At the r²SCAN+rVV10 level, the ligand transfer F* + Al(CH3)3 → CH3* + AlF(CH3)2, which hands CH3 to a top Hf atom (originally bonded to 5 F and 3 O; already with 1 CH3 in place of as many F) on fluorinated ($\bar{1}$11) surface of monoclinic HfO$_{2}$ with 18.3 F atoms per nm² (A = 1.31 nm² per surface cell) (remark: the starting surface has a lower form; the surface is metastable, as it has a lower form) shows a Bader charge of the reacting F atom at the transition state of -0.83 e, a Bader charge of the reacting Al atom at the transition state of 2.40 e and a Bader charge of the reacting C atom at the transition state of -0.75 e.